Calculated properties

Crystal  Space group  Theory  Real permittivity ε′ at 633 nm  ε″(633 nm)
HfRuP  Pnma  r2SCAN meta-GGA  11  24
Ca4PdAg  C2/c  r2SCAN meta-GGA  -10  6.3
La3Cu2Zn7  R-3m  r2SCAN meta-GGA  -8.2  21
CaAgAu  Imm2  r2SCAN meta-GGA  -11  19